With MS1, we obtain for Sr2BiSbV2O10 (space group P1) (remark: doubtful: it includes the strain energy of another functional's geometry) an E$_{mix}$ (ref. SrBiVO$_5$ and SrSbVO$_5$, both P-1) of -3.192 meV per atom.